We ran DD-r2SCAN on Ga incorporated on the Al sublattice neighboring a vacant Al site (GaAl–VAl) in AlN (N↑ − N↓ equivalent to 2 μB at q = +1 and 3 μB at q = 0) (remark: may be a broken-symmetry spin state) and found that its mass-weighted atomic displacement between the relaxed +1 and 0 charge states is 1.01 amu^½ Å and its maximum ionic displacement between the +1 and 0 charge states is 0.10 Å.